First-principles data

[DFT (r2SCAN)] Hf3Ru (space group Immm): worst-axis ρ0λ = 17.3 ×10⁻¹⁶ Ω m²